DFT results

r2SCAN meta-GGA predicts that In7P6As (R3m) has a formation energy of -0.38 eV per atom.
rSCAN gives SnOs2Ti (Fm-3m) a formation energy of -0.34 eV per atom.
N12 predicts that Al4AsBi3 (Pmm2) has a formation energy of 0.15 eV per atom.
AM05 predicts that NiRuSrSi2 (I-4m2) has a formation energy of -0.62 eV per atom.
PBEsol+D3 gives K5H4Cl (Immm) a formation energy of -0.71 eV per atom.
r²SCAN+rVV10+SOC predicts that Hg5Mg2S7 (R3m) has a formation energy of -0.68 eV per atom.
r2SCAN meta-GGA gives ScYSe2O6F2 (Pm) a formation energy of -2.51 eV per atom.
DFT-LDA predicts that SnHfS3Se (Pm) has a formation energy of -1.05 eV per atom.
DFT (PBEsol) gives Ir3ScB2 (P6/mmm) a formation energy of -0.62 eV per atom.
PBEsol+SOC gives TiAuAgLi2S4 (I222) (remark: doubtful: it includes the strain energy of another functional's geometry) a formation energy of -0.90 eV per atom.
HSE06 hybrid DFT predicts that RhW (Pmma) has a formation energy of -0.19 eV per atom.
SCAN+rVV10 predicts that ordered WGe0.5Si0.5 (Fm-3m) has a formation energy of 0.34 eV per atom.
r2SCAN meta-GGA gives Pb3Rh4Y4Si (I4mm) a formation energy of -0.75 eV per atom.
DFT (PBEsol) predicts that Al2ZnAu2La (P-3m1) has a formation energy of -0.57 eV per atom.
SevenNet-l3i5 (machine-learned potential) predicts that PtCu4 (C2/m) has a formation energy of -0.12 eV per atom.
r²SCAN+rVV10 gives Sc2SeTe2 (R-3m) a formation energy of -1.56 eV per atom.